First-principles data

crystal; case; theory; remark; band position (harmonic approximation) [cm-1]
low-cristobalite SiO2(101) (single-silanol coverage: 4.9 nm⁻²); band of the O-H stretch of hydrogen-bonded OH bonded to Si and Zr (one mode per cell) at the reacting site after the step O-SiMe3* + ZrCl4 → O-ZrCl3* + SiMe3Cl (earlier: SiMe3(NMe2) binds at O-H and loses NMe2 as HNMe2), cell area 1.6 nm²; rev-vdW-DF2; "such values missed their lab check in r2SCAN+rVV10; the product may have lower forms"; 3421